{"formula": "wurtzite gallium(III) nitride", "case": "magnesium-fluorine pair (Mg(Ga)–F(i)), charge -1, spin 1/2, about Cs symmetry, nucleus: Ga with 4 N at 1.94 to 1.95 Å, 4.15 Å from the atom with the most spin, mean of 2 alike", "xc": "DFT-HSE06", "⁶⁹Ga quadrupole coupling constant [MHz]": -1.35, "EFG asymmetry parameter η": 0.61, "∫(ρ↑ − ρ↓) dV over the atom's Voronoi cell [electrons]": 0.002, "p-orbital spin population in the atom's PAW sphere [electrons]": 0.001, "d-orbital spin population in the atom's PAW sphere [electrons]": 0.001}
{"formula": "monoclinic gallium(III) oxide", "case": "titanium-on-gallium substitution (Ti(Ga)), charge 0, spin 1/2, on the Ga site with 6 O at a mean 2.00 Å, about Cs symmetry, nucleus: Ga with 4 O at 1.82 to 1.86 Å, 3.32 Å from the atom with the most spin, mean of 2 alike", "xc": "r²SCAN on HSE06 geometries", "⁶⁹Ga quadrupole coupling constant [MHz]": 14.2, "∫(ρ↑ − ρ↓) dV over the atom's Voronoi cell [electrons]": 0.003}